Y2Au4ZnSi3 [P-4m2, #115]
functional: r²SCAN
interband ε_2 averaged over 800–2500 nm: 29

Mg4ZrAg [P4/mmm, #123]
functional: r²SCAN
stiffness matrix element C11: 91.0 GPa
stiffness matrix element C12: 45.5 GPa
stiffness matrix element C13: 45.2 GPa
stiffness matrix element C33: 68.7 GPa
stiffness matrix element C44: 61.7 GPa
stiffness matrix element C66: 44.6 GPa

Rb3Mg2SnBr9 [P-3m1, #164]
functional: r2SCAN+rVV10
volume per atom: 32.4 Å³/atom

AgVSe2 [Pbcm]
functional: r²SCAN
mean atoms-in-molecules (AIM) charge on Ag: 0.25 e
mean atoms-in-molecules (AIM) charge on V: 1.33 e
mean atoms-in-molecules (AIM) charge on Se: -0.79 e

Hf2Ni3Zn [P4mm, #99]
functional: r²SCAN
plasma frequency ω_p: 3.52 eV
Fermi-surface rms average of v_F: 4.17 ×10⁵ m/s
interconnect figure of merit ρλ: 17.1 ×10⁻¹⁶ Ω m²
ω_p,min: 2.56 eV
maximum plasma frequency: 3.92 eV
resistivity × MFP along the best axis: 13.8 ×10⁻¹⁶ Ω m²

FeNiGa2 [P4/mmm, #123]
functional: r²SCAN
ΔH_f: -0.21 eV/atom

Ba2Ag5CmS6 [C2/m, #12]
functional: r²SCAN
mean atoms-in-molecules (AIM) basin volume for Ag: 20.1 Å^3
mean atoms-in-molecules (AIM) basin volume for Ba: 26.1 Å^3
average Bader volume of Cm: 19.6 Å^3
mean atoms-in-molecules (AIM) basin volume for S: 26.2 Å^3

Y8SnBi5 [I-4, #82]
functional: r2SCAN+rVV10
mean atoms-in-molecules (AIM) basin volume for Y: 18.8 Å^3
mean atoms-in-molecules (AIM) basin volume for Sn: 42.4 Å^3
mean atoms-in-molecules (AIM) basin volume for Bi: 43.0 Å^3